{"formula": "corundum (aluminum oxide)", "case": "Ga–C complex (Ga_Al–C_Al), charge +1, C1 symmetry", "xc": "RPBE at r²SCAN's lattice", "interatomic distance d_C–O from the defect C, averaged over 3 adjacent O atoms [angstrom]": 1.305}